Simulation summary

Within HISS, the Na-Pt pair (Na$_\text{i}$–Pt$_\text{Si}$) in diamond cubic silicon (total magnetic moment 1 μB for q = +2 and 0 μB for q = +1) (remark: the spin is unsure; the pair isn't bound at some charges; other motions may carry the capture; the carrier changes its orbital on the way; such barriers missed their lab check, and real ones can be far lower) is found to have a Marcus capture barrier (electron capture at charge +2) of 1.97 eV. Within DFT-HSE06, a substitutional Te impurity at the O site in monoclinic zirconia (oxygen site having 4 zirconium neighbours, mean distance 2.21 Å, excess of spin-up over spin-down worth 1 μB at charge +3 and 0 μB at charge +2, charge +2 relaxed to a metastable form) (remark: it has rearranged away from the named sites; one charge is never the lowest (negative U); such barriers missed their lab check, and real ones can be far lower) is found to have a Marcus capture barrier (electron capture at charge +3) of 0.53 eV.